First-principles data

According to HSE06 hybrid DFT, Dy2GeI2 in R-3m has an average effective mass of holes parallel to the layers from HSE06 of 0.511 m₀.